## CrSi2 (P6222), C40, tension ∥ [10-10], all other σij = 0
r2SCAN meta-GGA results
transverse strain perpendicular to the loading direction and to [-12-10] at 1% tensile strain: -0.2 %
transverse strain perpendicular to the loading direction and to [-12-10] at 2.5% tensile strain: -0.5 %
transverse strain perpendicular to the loading direction and to [-12-10] at 5% tensile strain: -1.0 %
transverse strain perpendicular to the loading direction and to [-12-10] at 7.5% tensile strain: -1.5 %
transverse strain perpendicular to the loading direction and to [-12-10] at 10% tensile strain: -2.0 %
transverse strain perpendicular to the loading direction and to [-12-10] at 12.5% tensile strain: -2.5 %

## Sc3OsC4 (Immm)
r2SCAN meta-GGA results
remark: not checked against measurements; the lattice has imaginary phonons at 295 K in one or more functionals
Sc-s fraction of the projected DOS at the Fermi energy: 1 %
Sc p contribution to the projected density of states at the Fermi level: 1 %
Sc d contribution to the projected density of states at the Fermi level: 33 %
Os-s fraction of the projected DOS at the Fermi energy: 1 %
Os p contribution to the projected density of states at the Fermi level: 1 %
Os d contribution to the projected density of states at the Fermi level: 26 %